Calculated properties

La5Pb3Sb in P6_3/mcm, No. 193 was studied in DFT-r2SCAN, where its states at the Fermi level equals 0.29 per eV per atom.